Relaxed structures from a DFT study of As substituting for Si at the Σ3 (112)[1-10] symmetric tilt grain boundary in diamond-cubic Si

They can include metastable forms and reference structures, such as a clean host or a free molecule. Learned potentials proposed many of the starting structures, and made any amorphous part.

A periodic cell (AsSi223, charge +1), relaxed in r2SCAN:
224
Lattice="11.549 9.4297 0 -3.8497 9.4297 0 0 0 31.8957" pbc="T T T"
Si -2.779 10.247 0.08
Si 0.859 10.244 0.077
Si 4.92 10.248 0.08
Si 8.559 10.244 0.079
Si 2.887 11.462 0.439
Si 10.588 11.462 0.44
Si -0.959 11.699 0.488
Si 6.741 11.699 0.489
Si 0.894 6.317 1.674
Si 4.881 6.319 1.669
Si -2.187 8.613 1.714
Si 0.268 8.615 1.722
Si 5.513 8.613 1.713
Si 7.967 8.614 1.723
Si 4.744 15.746 1.674
Si 8.729 15.748 1.671
Si -0.966 2.993 2.668
Si 2.89 3.18 2.684
Si 2.889 5.578 2.726
Si 2.885 12.422 2.666
Si 6.74 12.609 2.685
Si 6.738 15.007 2.729
Si -0.964 5.373 2.769
Si 2.885 14.802 2.768
Si 0.993 2.331 3.804
Si 0.932 11.76 3.817
Si 4.839 11.763 3.804
Si 8.633 11.761 3.819
Si -2.813 9.406 3.857
Si 0.88 9.405 3.879
Si 4.892 9.409 3.855
Si 8.576 9.406 3.88
Si 2.897 8.636 4.896
Si 6.742 18.063 4.898
Si -0.972 6.22 4.985
Si 6.736 6.222 4.982
Si 2.891 6.28 4.967
Si 6.738 15.706 4.971
Si -0.978 8.593 5.07
Si 6.72 8.591 5.076
Si 0.95 3.124 6.016
Si 0.973 12.55 6.034
Si 4.82 12.549 6.013
Si 8.651 12.541 6.034
Si 0.973 5.475 6.077
Si 4.802 5.473 6.09
Si 4.82 14.901 6.085
Si 8.648 14.896 6.098
Si -0.971 11.725 7.08
Si 2.904 11.765 7.122
Si 6.723 11.75 7.135
Si 10.587 11.763 7.122
Si 2.912 9.405 7.162
Si 10.601 9.404 7.163
Si -0.985 9.368 7.284
Si 6.716 9.389 7.278
Si 4.825 6.245 8.318
Si 0.95 6.252 8.298
Si 0.995 8.607 8.29
Si 8.682 8.608 8.294
Si 4.822 15.688 8.304
Si 8.649 15.671 8.326
Si -2.92 8.591 8.389
Si 4.787 8.598 8.396
Si -0.963 3.137 9.321
As 2.869 3.12 9.341
Si 2.914 12.569 9.321
Si 6.72 12.553 9.335
Si -0.962 5.501 9.451
Si 2.88 5.555 9.453
Si 2.905 14.932 9.45
Si 6.724 14.917 9.457
Si 0.902 2.255 10.448
Si 1.014 11.728 10.4
Si 4.811 11.7 10.417
Si 8.659 11.739 10.368
Si 0.968 9.382 10.5
Si 8.677 9.398 10.5
Si -2.894 9.349 10.655
Si 4.805 9.369 10.659
Si -0.937 6.298 11.693
Si 2.852 6.301 11.715
Si 6.774 6.304 11.692
Si 6.705 15.729 11.694
Si -0.889 8.662 11.769
Si 2.818 8.672 11.782
Si 6.815 8.668 11.761
Si 10.509 8.665 11.785
Si 0.952 12.641 12.511
Si 8.659 12.63 12.492
Si 0.965 3.018 12.619
Si 4.812 12.44 12.598
Si 0.953 5.375 12.744
Si 4.819 5.529 12.721
Si 4.812 14.8 12.739
Si 8.657 14.947 12.719
Si 2.963 2.43 13.732
Si 2.81 11.862 13.718
Si 6.813 11.866 13.721
Si 10.501 11.863 13.721
Si -0.274 9.571 13.93
Si 2.19 9.574 13.934
Si 7.426 9.576 13.924
Si 9.892 9.574 13.933
Si 0.959 5.286 15.081
Si 4.81 5.44 15.071
Si 4.81 14.715 15.075
Si 8.659 14.867 15.068
Si -1.011 4.036 15.476
Si 2.931 4.038 15.482
Si 2.838 13.466 15.474
Si 6.78 13.465 15.478
Si -0.864 8.615 16.04
Si 2.778 8.614 16.04
Si 6.839 8.618 16.036
Si 10.477 8.612 16.039
Si 8.655 7.161 16.448
Si -2.891 7.396 16.397
Si 4.811 7.401 16.397
Si 0.957 7.164 16.451
Si -1.032 3.11 17.627
Si 2.952 3.112 17.634
Si 2.818 12.541 17.626
Si 6.802 12.542 17.631
Si -0.269 10.247 17.682
Si 2.184 10.248 17.672
Si 7.43 10.246 17.681
Si 9.883 10.246 17.672
Si 0.957 6.252 18.646
Si 4.813 6.439 18.623
Si 4.807 15.681 18.644
Si 8.662 15.867 18.623
Si 0.957 3.853 18.687
Si 4.813 4.059 18.727
Si 4.808 13.283 18.686
Si 8.662 13.487 18.726
Si -0.938 7.098 19.776
Si 2.859 7.097 19.763
Si 6.762 7.098 19.776
Si -0.882 9.453 19.838
Si 2.808 9.452 19.815
Si 6.818 9.454 19.837
Si 10.507 9.451 19.814
Si 6.708 16.526 19.762
Si 0.952 0.796 20.855
Si 0.957 3.152 20.93
Si 4.803 10.226 20.855
Si 0.966 12.638 20.942
Si 4.807 12.582 20.928
Si 8.665 12.637 20.941
Si 0.976 10.268 21.031
Si 8.675 10.268 21.031
Si 2.877 3.959 22.038
Si -0.959 6.317 21.992
Si 2.882 6.311 21.973
Si 6.74 6.317 21.992
Si 6.727 13.389 22.037
Si 6.731 15.74 21.972
Si -0.955 3.963 22.052
Si 2.896 13.392 22.052
Si 0.971 7.107 23.085
Si 4.801 7.091 23.078
Si 8.671 7.107 23.085
Si -2.909 9.451 23.121
Si 4.79 9.451 23.121
Si 8.65 16.52 23.078
Si 0.981 9.466 23.233
Si 8.681 9.466 23.233
Si -0.987 10.252 24.242
Si 6.712 10.252 24.242
Si -0.958 3.183 24.28
Si 2.879 3.171 24.259
Si 2.909 10.264 24.342
Si 10.608 10.264 24.342
Si 2.892 12.613 24.28
Si 6.729 12.601 24.259
Si 0.976 6.307 25.288
Si 4.795 6.302 25.285
Si 4.825 15.737 25.288
Si 8.644 15.732 25.285
Si 0.971 3.943 25.401
Si 4.801 3.936 25.392
Si 4.82 13.373 25.401
Si 8.65 13.365 25.392
Si -0.967 7.119 26.31
Si 6.733 7.119 26.31
Si 2.887 7.159 26.359
Si 6.737 16.589 26.359
Si -0.981 9.461 26.451
Si 6.719 9.461 26.45
Si 2.896 9.491 26.606
Si 10.595 9.491 26.605
Si 0.993 3.133 27.641
Si 0.929 12.562 27.635
Si 4.843 12.563 27.641
Si 8.628 12.562 27.635
Si -2.819 10.2 27.726
Si 0.885 10.198 27.701
Si 4.881 10.2 27.726
Si 8.585 10.198 27.701
Si -0.964 6.234 28.438
Si 6.736 6.234 28.438
Si 2.887 6.424 28.543
Si 6.737 15.854 28.543
Si -0.965 3.914 28.657
Si 2.887 4.065 28.678
Si 2.885 13.344 28.657
Si 6.737 13.494 28.678
Si -2.811 6.998 29.665
Si 0.885 6.997 29.662
Si 4.889 6.998 29.664
Si 4.735 16.427 29.663
Si -2.193 9.285 29.87
Si 0.271 9.285 29.861
Si 5.507 9.285 29.87
Si 7.971 9.286 29.862
Si -0.962 3.994 31.007
Si 2.888 4.148 31.015
Si 2.887 13.423 31.007
Si 6.737 13.577 31.015
Si 0.916 5.395 31.416
Si 4.859 5.394 31.415
Si 4.766 14.824 31.416
Si 8.708 14.823 31.416

A periodic cell (AsSi223, charge +1), relaxed in r2SCAN:
224
Lattice="11.549 9.4297 0 -3.8497 9.4297 0 0 0 31.8957" pbc="T T T"
Si -2.778 10.246 0.077
Si 0.858 10.243 0.076
Si 4.92 10.248 0.083
Si 8.559 10.245 0.08
Si 2.886 11.463 0.436
Si 10.589 11.462 0.435
Si -0.959 11.699 0.487
Si 6.741 11.7 0.487
Si 0.894 6.317 1.672
Si 4.877 6.316 1.671
Si -2.186 8.613 1.711
Si 0.268 8.614 1.721
Si 5.511 8.609 1.719
Si 7.969 8.611 1.726
Si 4.746 15.744 1.674
Si 8.732 15.748 1.667
Si -0.959 2.994 2.659
Si 2.889 3.177 2.683
Si 2.886 5.575 2.728
Si 2.878 12.421 2.663
Si 6.741 12.611 2.681
Si 6.742 15.009 2.727
Si -0.964 5.373 2.769
Si 2.885 14.803 2.766
Si 0.99 2.334 3.806
Si 0.932 11.761 3.819
Si 4.838 11.77 3.796
Si 8.638 11.771 3.81
Si -2.803 9.409 3.854
Si 0.872 9.406 3.878
Si 4.868 9.417 3.855
Si 8.602 9.417 3.874
Si 2.884 8.629 4.899
Si 6.756 18.06 4.899
Si -0.967 6.218 4.985
Si 6.731 6.202 4.992
Si 2.884 6.274 4.97
Si 6.726 8.578 5.013
Si 6.745 15.704 4.969
Si -0.98 8.589 5.08
Si 0.97 3.12 6.015
Si 0.952 12.539 6.035
Si 4.797 12.542 6.007
Si 8.677 12.541 6.027
Si 0.968 5.471 6.089
Si 4.793 5.465 6.097
Si 4.831 14.9 6.085
Si 8.651 14.9 6.104
Si -0.944 2.347 7.134
Si -0.975 11.755 7.138
Si 2.887 11.776 7.134
Si 6.728 11.821 7.135
Si 2.891 9.417 7.156
Si 10.62 9.418 7.155
Si -0.984 9.395 7.278
As 6.716 9.393 7.277
Si 4.809 6.228 8.328
Si 0.967 6.258 8.308
Si 0.979 8.606 8.302
Si 8.736 8.59 8.324
Si 4.81 15.67 8.308
Si 8.659 15.676 8.332
Si -2.909 8.595 8.401
Si 4.731 8.575 8.421
Si -0.942 3.133 9.34
Si 2.873 3.126 9.34
Si 2.896 12.557 9.341
Si 6.719 12.554 9.36
Si -0.951 5.5 9.451
Si 2.871 5.493 9.462
Si 2.894 14.924 9.458
Si 6.731 14.927 9.458
Si 0.963 2.276 10.417
Si 0.96 11.743 10.37
Si 4.802 11.706 10.419
Si 8.671 11.752 10.368
Si 0.975 9.401 10.506
Si 8.669 9.412 10.52
Si -2.896 9.373 10.661
Si 4.804 9.377 10.675
Si -0.931 6.3 11.694
Si 2.853 6.297 11.701
Si 6.766 6.296 11.699
Si 6.703 15.727 11.701
Si -0.888 8.664 11.762
Si 2.809 8.66 11.784
Si 6.811 8.659 11.768
Si 10.517 8.662 11.782
Si 0.961 12.628 12.497
Si 8.66 12.63 12.499
Si 0.961 3.008 12.602
Si 4.809 12.437 12.606
Si 0.959 5.367 12.74
Si 4.809 5.516 12.72
Si 4.81 14.796 12.741
Si 8.663 14.949 12.717
Si 2.963 2.435 13.722
Si 2.806 11.864 13.724
Si 6.813 11.865 13.722
Si 10.508 11.864 13.722
Si -0.274 9.575 13.924
Si 2.192 9.576 13.934
Si 7.424 9.577 13.928
Si 9.888 9.576 13.931
Si 0.96 5.284 15.076
Si 4.809 5.437 15.07
Si 4.809 14.713 15.078
Si 8.659 14.867 15.067
Si -1.011 4.036 15.476
Si 2.93 4.035 15.478
Si 2.838 13.466 15.477
Si 6.781 13.465 15.478
Si -0.861 8.616 16.035
Si 2.777 8.612 16.038
Si 6.837 8.615 16.037
Si 10.476 8.612 16.036
Si 0.956 7.161 16.447
Si 8.656 7.162 16.447
Si -2.889 7.398 16.394
Si 4.809 7.397 16.396
Si -1.032 3.111 17.627
Si 2.952 3.112 17.632
Si 2.817 12.54 17.628
Si 6.801 12.542 17.632
Si -0.27 10.246 17.68
Si 2.184 10.247 17.671
Si 7.43 10.246 17.68
Si 9.883 10.247 17.669
Si 0.957 6.251 18.643
Si 4.812 6.438 18.622
Si 4.807 15.681 18.643
Si 8.662 15.868 18.621
Si 0.958 3.853 18.686
Si 4.812 4.058 18.726
Si 4.808 13.283 18.686
Si 8.662 13.488 18.725
Si -0.938 7.098 19.774
Si 2.858 7.096 19.761
Si 6.761 7.097 19.774
Si -0.881 9.453 19.836
Si 2.808 9.451 19.813
Si 6.818 9.453 19.836
Si 10.507 9.451 19.812
Si 6.708 16.526 19.761
Si 0.952 0.796 20.854
Si 0.957 3.152 20.928
Si 4.802 10.225 20.854
Si 0.965 12.637 20.941
Si 4.807 12.582 20.928
Si 8.664 12.638 20.941
Si 0.976 10.268 21.03
Si 8.675 10.268 21.03
Si 2.877 3.959 22.037
Si -0.96 6.317 21.991
Si 2.882 6.311 21.971
Si 6.74 6.317 21.991
Si 6.726 13.389 22.037
Si 6.731 15.74 21.971
Si -0.954 3.962 22.051
Si 2.895 13.392 22.051
Si 0.971 7.107 23.083
Si 4.801 7.09 23.077
Si 8.67 7.107 23.084
Si -2.909 9.45 23.119
Si 4.79 9.45 23.12
Si 8.65 16.52 23.076
Si 0.981 9.466 23.231
Si 8.68 9.466 23.232
Si -0.987 10.252 24.241
Si 6.712 10.252 24.243
Si -0.958 3.183 24.279
Si 2.879 3.171 24.258
Si 2.909 10.264 24.34
Si 10.607 10.264 24.341
Si 2.892 12.613 24.279
Si 6.729 12.601 24.258
Si 0.976 6.307 25.287
Si 4.795 6.302 25.284
Si 4.825 15.737 25.287
Si 8.644 15.732 25.284
Si 0.971 3.943 25.4
Si 4.801 3.935 25.39
Si 4.82 13.372 25.4
Si 8.65 13.365 25.39
Si -0.967 7.119 26.308
Si 6.732 7.119 26.309
Si 2.887 7.159 26.357
Si -0.981 9.461 26.448
Si 6.737 16.589 26.357
Si 6.719 9.46 26.452
Si 2.895 9.491 26.604
Si 10.595 9.491 26.604
Si 0.994 3.133 27.639
Si 0.928 12.562 27.633
Si 4.843 12.563 27.64
Si 8.628 12.562 27.633
Si -2.819 10.2 27.724
Si 0.885 10.198 27.699
Si 4.88 10.2 27.727
Si 8.585 10.198 27.702
Si -0.964 6.234 28.436
Si 6.735 6.234 28.437
Si 2.887 6.424 28.542
Si 6.737 15.854 28.542
Si -0.964 3.915 28.654
Si 2.888 4.065 28.677
Si 2.885 13.345 28.654
Si 6.737 13.495 28.676
Si -2.81 6.998 29.663
Si 0.885 6.996 29.661
Si 4.888 6.997 29.664
Si 4.735 16.426 29.662
Si -2.192 9.285 29.867
Si 0.271 9.285 29.859
Si 5.506 9.283 29.872
Si 7.97 9.284 29.863
Si -0.963 3.993 31.004
Si 2.888 4.147 31.014
Si 2.887 13.423 31.005
Si 6.738 13.578 31.013
Si 0.916 5.394 31.415
Si 4.859 5.393 31.415
Si 4.766 14.823 31.415
Si 8.709 14.823 31.413

A periodic cell (AsSi223, charge +1), relaxed in r2SCAN:
224
Lattice="11.549 9.4297 0 -3.8497 9.4297 0 0 0 31.8957" pbc="T T T"
Si -2.78 10.247 0.08
Si 0.859 10.244 0.076
Si 4.921 10.248 0.078
Si 8.558 10.244 0.077
Si 2.888 11.462 0.435
Si 10.587 11.462 0.437
Si -0.959 11.699 0.487
Si 6.741 11.699 0.489
Si 0.894 6.317 1.673
Si 4.881 6.319 1.669
Si -2.187 8.613 1.714
Si 0.267 8.614 1.721
Si 5.513 8.614 1.712
Si 7.968 8.615 1.723
Si 4.744 15.747 1.676
Si 8.73 15.748 1.673
Si -0.967 2.991 2.663
Si 2.89 3.178 2.683
Si 2.889 5.576 2.723
Si 2.886 12.421 2.661
Si 6.74 12.609 2.684
Si 6.739 15.007 2.73
Si -0.963 5.372 2.772
Si 2.883 14.801 2.77
Si 0.988 2.332 3.799
Si 0.936 11.762 3.811
Si 4.839 11.764 3.803
Si 8.634 11.762 3.818
Si -2.811 9.407 3.857
Si 0.877 9.407 3.877
Si 4.892 9.41 3.854
Si 8.578 9.406 3.879
Si 2.896 8.639 4.893
Si 6.743 18.064 4.899
Si -0.973 6.224 4.99
Si 6.737 6.225 4.986
Si 2.89 6.283 4.963
Si 6.739 15.707 4.972
Si -0.978 8.595 5.075
Si 6.721 8.593 5.075
Si 0.957 3.109 6.01
Si 0.965 12.536 6.028
Si 4.819 12.548 6.013
Si 8.653 12.539 6.035
Si 0.978 5.46 6.068
Si 4.796 5.459 6.081
Si 4.822 14.899 6.085
Si 8.648 14.894 6.1
Si -0.972 11.753 7.11
Si 2.902 11.772 7.122
Si 6.724 11.752 7.135
Si 10.59 11.766 7.124
Si 2.91 9.411 7.157
Si 10.604 9.406 7.165
Si -0.989 9.386 7.282
Si 6.721 9.39 7.276
Si 0.916 6.275 8.278
Si 4.858 6.267 8.297
Si 0.993 8.625 8.295
Si 8.684 8.609 8.296
Si 4.821 15.69 8.303
Si 8.651 15.678 8.325
Si -2.916 8.597 8.395
Si 4.784 8.614 8.397
Si -0.956 3.122 9.33
Si 2.872 3.054 9.334
Si 2.911 12.553 9.33
Si 6.723 12.553 9.337
Si -0.967 5.486 9.459
As 2.877 5.486 9.455
Si 2.91 14.918 9.459
Si 6.726 14.917 9.459
Si 0.94 2.273 10.424
Si 0.983 11.746 10.373
Si 4.815 11.704 10.416
Si 8.659 11.741 10.368
Si 0.967 9.398 10.506
Si 8.679 9.399 10.503
Si -2.899 9.365 10.658
Si 4.81 9.372 10.663
Si -0.939 6.304 11.694
Si 6.777 6.306 11.693
Si 6.705 15.73 11.696
Si 2.852 6.315 11.765
Si -0.892 8.667 11.764
Si 2.817 8.684 11.778
Si 6.818 8.669 11.763
Si 10.513 8.665 11.787
Si 0.959 12.621 12.502
Si 8.66 12.628 12.493
Si 0.96 3 12.609
Si 4.813 12.438 12.6
Si 0.94 5.357 12.742
Si 4.831 5.508 12.72
Si 4.814 14.797 12.74
Si 8.657 14.945 12.719
Si 2.962 2.431 13.727
Si 2.812 11.862 13.722
Si 6.814 11.866 13.722
Si 10.502 11.863 13.725
Si -0.276 9.571 13.927
Si 2.188 9.573 13.937
Si 7.426 9.576 13.926
Si 9.891 9.574 13.934
Si 0.962 5.285 15.082
Si 4.807 5.437 15.073
Si 4.81 14.715 15.076
Si 8.658 14.869 15.068
Si -1.013 4.037 15.477
Si 2.93 4.033 15.481
Si 2.84 13.465 15.476
Si 6.78 13.465 15.478
Si -0.864 8.616 16.039
Si 2.778 8.613 16.041
Si 6.839 8.617 16.037
Si 10.476 8.613 16.039
Si 8.655 7.162 16.449
Si -2.892 7.398 16.397
Si 4.811 7.4 16.397
Si 0.956 7.164 16.45
Si -1.032 3.112 17.628
Si 2.951 3.112 17.635
Si 2.817 12.542 17.628
Si 6.801 12.543 17.632
Si -0.27 10.246 17.682
Si 2.183 10.249 17.672
Si 7.43 10.247 17.682
Si 9.883 10.248 17.672
Si 0.957 6.251 18.645
Si 4.812 6.438 18.623
Si 4.807 15.682 18.644
Si 8.662 15.868 18.623
Si 0.957 3.854 18.688
Si 4.812 4.059 18.728
Si 4.808 13.284 18.687
Si 8.662 13.488 18.727
Si -0.939 7.098 19.776
Si 2.859 7.098 19.762
Si 6.762 7.099 19.776
Si -0.882 9.454 19.838
Si 2.808 9.452 19.814
Si 6.818 9.454 19.837
Si 10.507 9.452 19.814
Si 6.708 16.527 19.763
Si 0.952 0.796 20.856
Si 0.957 3.153 20.93
Si 4.803 10.226 20.855
Si 0.965 12.638 20.943
Si 4.807 12.583 20.929
Si 8.664 12.638 20.942
Si 0.976 10.268 21.031
Si 8.675 10.268 21.032
Si 2.877 3.96 22.039
Si -0.96 6.317 21.992
Si 2.882 6.311 21.973
Si 6.74 6.317 21.992
Si 6.726 13.39 22.038
Si 6.731 15.741 21.973
Si -0.955 3.963 22.052
Si 2.895 13.393 22.052
Si 0.971 7.108 23.085
Si 4.801 7.091 23.078
Si 8.67 7.108 23.085
Si -2.909 9.451 23.121
Si 4.79 9.451 23.121
Si 8.65 16.521 23.078
Si 0.981 9.467 23.233
Si 8.68 9.467 23.233
Si -0.987 10.252 24.242
Si 6.712 10.253 24.242
Si -0.958 3.184 24.281
Si 2.879 3.172 24.26
Si 2.908 10.265 24.342
Si 10.608 10.265 24.342
Si 2.892 12.614 24.281
Si 6.729 12.602 24.259
Si 0.975 6.308 25.289
Si 4.795 6.303 25.285
Si 4.825 15.738 25.289
Si 8.644 15.732 25.285
Si 0.97 3.943 25.402
Si 4.8 3.936 25.392
Si 4.82 13.373 25.402
Si 8.65 13.366 25.392
Si -0.967 7.12 26.31
Si 6.733 7.12 26.31
Si 2.887 7.16 26.359
Si 6.737 16.59 26.359
Si -0.981 9.461 26.45
Si 6.719 9.461 26.45
Si 2.895 9.491 26.605
Si 10.594 9.491 26.605
Si 0.993 3.133 27.641
Si 0.929 12.562 27.635
Si 4.843 12.563 27.641
Si 8.628 12.562 27.635
Si -2.819 10.2 27.726
Si 0.885 10.199 27.701
Si 4.881 10.2 27.726
Si 8.585 10.199 27.701
Si -0.964 6.234 28.438
Si 6.735 6.234 28.438
Si 2.887 6.425 28.543
Si 6.737 15.855 28.544
Si -0.965 3.915 28.656
Si 2.887 4.065 28.677
Si 2.885 13.345 28.656
Si 6.737 13.495 28.679
Si -2.811 6.998 29.666
Si 0.885 6.997 29.662
Si 4.889 6.998 29.664
Si 4.734 16.427 29.664
Si -2.193 9.285 29.87
Si 0.271 9.285 29.86
Si 5.507 9.285 29.869
Si 7.971 9.285 29.861
Si -0.963 3.994 31.006
Si 2.888 4.148 31.014
Si 2.887 13.424 31.006
Si 6.738 13.578 31.016
Si 0.916 5.394 31.416
Si 4.859 5.394 31.414
Si 4.766 14.824 31.418
Si 8.709 14.823 31.417

A periodic cell (AsSi223, charge +1), relaxed in r2SCAN:
224
Lattice="11.549 9.4297 0 -3.8497 9.4297 0 0 0 31.8957" pbc="T T T"
Si -2.779 10.247 0.08
Si 0.858 10.243 0.075
Si 4.921 10.247 0.076
Si 8.558 10.244 0.077
Si 2.887 11.461 0.431
Si 10.587 11.462 0.437
Si -0.957 11.7 0.491
Si 6.739 11.699 0.49
Si 0.893 6.314 1.674
Si 4.879 6.318 1.667
Si -2.189 8.612 1.714
Si 0.266 8.612 1.718
Si 5.514 8.612 1.708
Si 7.969 8.615 1.722
Si 4.746 15.748 1.671
Si 8.731 15.746 1.669
Si -0.965 2.992 2.663
Si 2.886 3.18 2.69
Si 2.889 5.581 2.729
Si 2.884 12.427 2.654
Si 6.744 12.611 2.688
Si 6.738 15.009 2.729
Si -0.965 5.371 2.771
Si 2.886 14.805 2.764
Si 0.986 2.331 3.807
Si 0.943 11.752 3.805
Si 4.832 11.755 3.791
Si 8.636 11.762 3.821
Si -2.811 9.405 3.857
Si 0.87 9.398 3.878
Si 4.897 9.402 3.853
Si 8.58 9.406 3.878
Si 2.896 8.636 4.882
Si 6.743 18.065 4.904
Si -0.97 6.219 4.985
Si 6.734 6.224 4.977
Si 2.884 6.272 4.976
Si 6.745 15.705 4.971
Si -0.983 8.588 5.078
Si 6.726 8.594 5.077
Si 0.963 3.121 6.014
Si 8.661 12.546 6.033
Si 0.904 12.564 6.008
Si 4.869 12.571 5.989
Si 0.966 5.473 6.089
Si 4.809 5.488 6.104
Si 4.817 14.921 6.091
Si 8.652 14.9 6.104
Si -0.953 2.341 7.133
As 2.897 11.774 7.13
Si 2.905 9.346 7.167
Si 10.608 9.41 7.168
Si -0.987 11.745 7.151
Si 6.74 11.747 7.15
Si -0.993 9.387 7.278
Si 6.724 9.388 7.278
Si 4.795 6.249 8.335
Si 0.968 6.257 8.309
Si 0.967 8.611 8.307
Si 8.69 8.613 8.299
Si 4.827 15.693 8.315
Si 8.657 15.678 8.332
Si -2.916 8.597 8.4
Si 4.805 8.604 8.407
Si -0.946 3.132 9.337
Si 2.862 3.13 9.346
Si 6.729 12.561 9.345
Si 6.747 5.518 9.443
Si 2.898 12.573 9.401
Si -0.954 5.5 9.45
Si 2.871 5.494 9.464
Si 6.732 14.924 9.462
Si 0.955 2.271 10.419
Si 0.945 11.733 10.37
Si 4.828 11.695 10.418
Si 8.669 11.743 10.368
Si 0.978 9.393 10.515
Si 8.681 9.401 10.506
Si -2.898 9.369 10.663
Si 4.801 9.365 10.672
Si -0.931 6.299 11.694
Si 2.852 6.297 11.704
Si 6.769 6.299 11.697
Si 6.706 15.73 11.701
Si -0.891 8.663 11.765
Si 2.815 8.661 11.793
Si 6.818 8.665 11.76
Si 10.515 8.664 11.787
Si 0.967 12.631 12.497
Si 8.663 12.629 12.495
Si 0.959 3.008 12.602
Si 4.807 12.441 12.603
Si 0.958 5.367 12.74
Si 4.812 5.519 12.718
Si 4.812 14.799 12.739
Si 8.662 14.947 12.718
Si 2.964 2.434 13.717
Si 2.808 11.861 13.724
Si 6.814 11.864 13.716
Si 10.507 11.863 13.724
Si -0.274 9.575 13.925
Si 2.19 9.575 13.936
Si 7.426 9.574 13.925
Si 9.89 9.575 13.933
Si 0.96 5.284 15.076
Si 4.811 5.437 15.068
Si 4.809 14.714 15.076
Si 8.659 14.866 15.067
Si -1.011 4.035 15.476
Si 2.932 4.035 15.475
Si 2.839 13.465 15.476
Si 6.78 13.464 15.475
Si -0.862 8.615 16.036
Si 2.777 8.611 16.04
Si 6.837 8.616 16.036
Si 10.476 8.612 16.038
Si 0.956 7.161 16.447
Si 8.656 7.161 16.447
Si -2.891 7.397 16.394
Si 4.81 7.397 16.395
Si -1.032 3.111 17.627
Si 2.952 3.112 17.629
Si 2.817 12.54 17.627
Si 6.801 12.541 17.629
Si -0.27 10.245 17.679
Si 2.183 10.247 17.671
Si 7.43 10.246 17.679
Si 9.883 10.247 17.671
Si 0.957 6.251 18.643
Si 4.812 6.437 18.621
Si 4.807 15.68 18.643
Si 8.662 15.867 18.621
Si 0.958 3.853 18.685
Si 4.812 4.057 18.724
Si 4.808 13.282 18.685
Si 8.661 13.487 18.724
Si -0.938 7.097 19.774
Si 2.858 7.096 19.761
Si 6.761 7.097 19.774
Si -0.882 9.453 19.835
Si 2.808 9.451 19.813
Si 6.818 9.453 19.835
Si 10.507 9.451 19.813
Si 6.708 16.526 19.761
Si 0.952 0.795 20.853
Si 0.957 3.152 20.927
Si 4.802 10.225 20.853
Si 0.965 12.637 20.94
Si 4.807 12.581 20.927
Si 8.664 12.637 20.939
Si 0.975 10.267 21.03
Si 8.675 10.268 21.03
Si -0.955 3.962 22.05
Si 2.876 3.959 22.036
Si -0.96 6.316 21.99
Si 2.881 6.31 21.971
Si 6.74 6.316 21.99
Si 2.895 13.392 22.05
Si 6.726 13.389 22.036
Si 6.731 15.74 21.971
Si 0.971 7.107 23.083
Si 4.801 7.09 23.076
Si 8.67 7.107 23.083
Si -2.909 9.45 23.119
Si 4.79 9.45 23.119
Si 8.65 16.52 23.076
Si 0.981 9.466 23.231
Si 8.68 9.466 23.231
Si -0.987 10.252 24.241
Si 6.712 10.252 24.24
Si -0.958 3.183 24.279
Si 2.879 3.171 24.257
Si 2.908 10.264 24.34
Si 10.607 10.264 24.34
Si 2.891 12.613 24.279
Si 6.729 12.601 24.258
Si 0.975 6.307 25.287
Si 4.795 6.302 25.283
Si 4.825 15.737 25.287
Si 8.644 15.732 25.283
Si 0.97 3.943 25.4
Si 4.8 3.935 25.39
Si 4.82 13.373 25.399
Si 8.65 13.365 25.39
Si -0.967 7.119 26.308
Si 6.732 7.119 26.308
Si 2.887 7.159 26.357
Si -0.981 9.461 26.449
Si 6.719 9.461 26.448
Si 6.737 16.589 26.357
Si 2.895 9.49 26.603
Si 10.595 9.49 26.604
Si 0.993 3.133 27.64
Si 0.928 12.562 27.633
Si 4.843 12.563 27.639
Si 8.628 12.562 27.633
Si -2.819 10.2 27.725
Si 0.885 10.198 27.698
Si 4.88 10.2 27.723
Si 8.585 10.198 27.699
Si -0.964 6.235 28.437
Si 6.735 6.235 28.436
Si 2.887 6.424 28.542
Si 6.737 15.854 28.542
Si -0.965 3.915 28.655
Si 2.887 4.064 28.677
Si 2.885 13.345 28.653
Si 6.737 13.494 28.677
Si -2.811 6.998 29.664
Si 0.885 6.997 29.662
Si 4.888 6.998 29.662
Si 4.735 16.427 29.661
Si -2.193 9.286 29.869
Si 0.271 9.285 29.858
Si 5.507 9.285 29.866
Si 7.97 9.286 29.859
Si -0.963 3.993 31.005
Si 2.888 4.148 31.015
Si 2.887 13.425 31.003
Si 6.737 13.578 31.015
Si 0.916 5.394 31.415
Si 4.858 5.394 31.413
Si 4.766 14.825 31.414
Si 8.708 14.823 31.415
